Simulation summary

We ran DFT (PBEsol) on AlBP2 in #160 ([11-20] axis strained uniaxially by -1%) (remark: without LO-TO splitting) and found that its top zone-centre optical mode is 707 cm^-1.
When 3C-silicon carbide in #216 (+0.5% (001) biaxial strain) is calculated with PET-MAD-S 1.6 (machine-learned potential), the mean κ_lat (T = 300 K) is 463.2 W/(m K), the basal-plane (⊥ c) lattice thermal conductivity at T = 300 K is 465.1 W/(m K), the c-axis lattice thermal conductivity at 300 K is 459.5 W/(m K) and the average κL at 300 K (isotopically pure) is 524.3 W/(m K). As measured, unstrained SiC (β (3C), F-43m) has a thermal conductivity of 490 W/(m K) (single crystal, 300 K). As measured, unstrained SiC (β, F-43m) has a thermal conductivity of 4.9 W/(cm K), or 490 W/(m K).